the aqueous-phase oxidation of Si(SiH3)(OH)2-SiH3 (a model cluster for silicon) by ClO⁻ at the Si-Si bond (3 addl. explicit H2O, 1 M etchant, alt. path (not lowest found), stepwise oxidation) was studied in r2SCAN-D4/SMD//B3LYP-D4 (remark: this method missed its lab check; only the oxidant's O transfer was searched, and its Cl transfer may be much faster), where its Gibbs energy barrier at 25 °C (largest rise from the reactants or any minimum reached first) equals 30.9 kJ/mol.
the acid-assisted hydrolytic rupture of the Si–F bond in Si(SiH3)3–F (a cluster mimicking halogen-etched silicon) by the H3O⁺ ion in aqueous media (2 extra explicit H2O, [etchant] = 1 M, direct route, no adduct) was studied in LC-ωPBE-D3(BJ)/SMD//B3LYP-D4 (remark: this method missed its lab check; probably too high, as the hydronium must stay beside the bond), where its Gibbs energy barrier at 25 °C (largest rise from the reactants or any minimum reached first) equals 75.3 kJ/mol and its log10 of the Eyring rate per bond in s⁻¹ (25 °C, 1 mol/L of etchant) equals -0.4.